Computed values

formula; space group; functional; result
Sr3Au2O6 (strontium gold oxide); Pmmm; the Bethe-Salpeter equation (on r²SCAN's bands); "energy separation from S1 to the first bright excitonic state 955 meV; total oscillator strength of the first bright excitonic transition 0.17 per nm³; lowest bright exciton oscillator strength for optimally polarised light 0.5 per nm³; singlet–triplet energy gap ΔEST 325.5 meV"
YCuOS; Cmme; the Bethe-Salpeter equation (on r²SCAN's bands); "energy separation from S1 to the first bright excitonic state 0.000 meV; energy difference ΔE between the first non-dark singlet state and the lowest singlet state 0.000 meV"